YCu3Si2 (Cmmm) / SCAN / electronic DOS in a window of about ±0.2 eV centered on the Fermi energy 0.277 states/eV per atom
Mo2Si (I4/mcm) / PBEsol / electronic DOS in a window of about ±0.2 eV centered on the Fermi energy 0.772 states/eV per atom